Simulation summary

Q: What does HSE06+D3(BJ)//r²SCAN+rVV10 give for Mg 4-mer on clean Si(100) reconstructed p(2×2) with buckled dimers (lowest total energy among the structures sampled, no cluster-surface reaction) (remark: the same calculation in r2SCAN+rVV10 missed its lab check; may include a change of the surface itself)?
A: The E<sub>b</sub>/n relative to isolated adatoms (positive = attractive) is 0.02 eV.

Q: What does HSE06+rVV10 on r²SCAN+rVV10 geometries give for single Sc atom on Se-deficient freestanding monolayer 1H-WSe<sub>2</sub>, two neighbouring Se atoms removed from the top surface (remark: the same calculation in r2SCAN+rVV10 missed its lab check)?
A: The adsorption energy at the most stable site, relative to the isolated atom (positive = bound) is 4.82 eV, the transition-state energy for penetration relative to the free atom is -1.33 eV, the lowest-energy-site energy with respect to an adatom on the pristine monolayer is -3.63 eV and the relative energy of the pass-through transition state (zero: adatom on pristine sheet) is -0.15 eV.

Task: estimate the rev-vdW-DF2 result for the reaction MoO2I2* → MoOI2* + O* on Mo(321) precovered with 16.2 B per nm² (1.11 nm² cell) (remark: this method missed its lab check on clean surfaces' barriers; it may split as it lands; the saddle has no imaginary mode on a rigid slab; the surface itself rearranges; the search may have missed a lower arrangement of the layer).
Answer: activation energy from the adsorbed reactant 0.91 eV

Q: What does r²SCAN+rVV10 give for a free-standing (-201) film of 6 cation layers cut from θ (C2/m) Al2O3 (indexed on a 11.8 × 2.9 × 5.6 Å cell, 2×1 cell, with 4 H2O taken up on each face per 41 Å² cell) (remark: not checked against measurements)?
A: The ⟨M–O⟩ bond length of 3-coordinated surface O atoms is 1.81 Å, the mean Bader charge of 3-coordinate oxygen at the surface is -1.66 e, the average bond length of surface OH bonded to 1 metal atom is 1.75 Å, the mean Bader charge of surface μ_1-OH is -0.81 e, the ⟨M–OH⟩ bond length for surface OH shared by 3 metal centers is 1.96 Å and the average q<sub>Bader</sub> of surface OH bound to 3 cations is -0.88 e.

Task: estimate the DFT-HSE06 result for the Mg-Ta pair (Mg<sub>Hf</sub>–Ta<sub>Hf</sub>) in m-hafnium oxide (charge -2, spin 1/2, about C1 symmetry, nucleus: O with 3 Hf at 2.11 to 2.26 Å and 1 Ta at 2.21 Å, 2.21 Å from the atom with the most spin) (remark: the sign means little, as η is near 1).
Answer: electric quadrupole interaction constant eQV_zz/h of O-17 1.03 MHz and EFG asymmetry (V<sub>xx</sub> − V<sub>yy</sub>)/V<sub>zz</sub> 0.95

Q: What does ωB97M-V/C-PCM//B3LYP-D4 give for the aqueous cleavage of the Si-H bond of Si(OH)-H on an edge of a ten-atom cage cut from silicon and capped with H, as on a (100) face (a cluster model of silicon) by F⁻ with NH4⁺ (with 3 extra water molecules treated explicitly, 1 mol L⁻¹ preassembled etchant, via an associative pathway) (remark: this method missed its lab check; the change with temperature is unreliable)?
A: The log10 of the Eyring rate constant per bond (s⁻¹) at 80 °C and 1 M preassociated etchant is 0.4.

Q: What does DFT-PBEsol give for the Σ17(530)[001] STGB in diamond-cubic Ge (remark: not checked against measurements)?
A: The separation energy is 1.70 J m⁻².

Q: What does DFT-r2SCAN give for an O atom (bonded to 1 In, 1 Ga and 1 Zn; 2.65 Å from the defect) at interstitial H (charge +1; as a hydroxyl; nearest metals Zn at 2.3 Å, Ga at 2.6 Å, Ga at 2.7 Å, In at 2.9 Å and Zn at 2.9 Å) in amorphous In-Ga-Zn oxide (In:Ga:Zn = 1:1:4) (remark: such values missed their lab check; a learned potential made the glass)?
A: The ¹⁷O QCC (C_Q) is 4.61 MHz and the electric-field-gradient (EFG) asymmetry η is 0.43.

Task: estimate the r²SCAN on r²SCAN+rVV10 geometries result for a C atom (bonded to 2 H and 2 C; one of 3 alike) of intact adsorbed Y(EtCp)3 on SiO<sub>2</sub>(101) (α-cristobalite, single SiOH: 4.9 nm⁻²) (at a coverage of 0.61/nm²).
Answer: Bader charge on C in the ground state 0.09 e, final-state partial charge on C from Bader analysis, including the charge of the core hole -1.07 e, extra electrons in the adsorbate's Bader volumes with the core hole relative to the ground state (overestimate of charge transfer) 0.06 and range (max − min) of C 1s shifts over like atoms in the initial-state approximation 0.14 eV

Q: What does G0W0@ωB97X-D3(BJ)//ωB97X-D3(BJ) give for gaseous HfF(NH2) (name: amidofluorohafnium) (remark: not checked against measurements; the spin-orbit correction may lower a closed shell slightly too much)?
A: The vertical ionization energy from occupied level 7 (counted from the HOMO, degenerate levels as one) is 26.4 eV and the vertical ionization energy from occupied level 8 (counted from the HOMO, degenerate levels as one) is 35.0 eV.

Q: What does r²SCAN+rVV10 give for one Mn atom on free-standing pristine monolayer h-BN, at 6% biaxial tension (where it lands) (remark: this method missed its lab check)?
A: The atom–sheet distance, measured from the sheet's mid-plane is 3.41 Å.

Q: What does PBEsol on HSE06 geometries give for the Ti-vacancy pair (Ti<sub>Zr</sub>–V<sub>O</sub>) in baddeleyite (zirconia) (charge 0, spin 1, on the O site with 3 Zr at a mean 2.09 Å, about C1 symmetry, nucleus: Zr with 6 O at 2.04 to 2.16 Å, 4.14 Å from the atom with the most spin) (remark: hardly checked against measurements for such a metal; the isotropic part lacks core polarization)?
A: The axial hyperfine parameter b of ⁹¹Zr (defined by A∥ = a + 2b) is -3.64 MHz.